First-principles data

Formula & Space group & Method & Remark & Formation energy referenced to the I4̄2d phases of ZnSnP₂ and ZnSnSb₂ [meV/atom] \\
\hline
Zn2Sn2SbP3 & C2 & optB88-vdW & doubtful: it includes the strain energy of another functional's geometry & 29.95 \\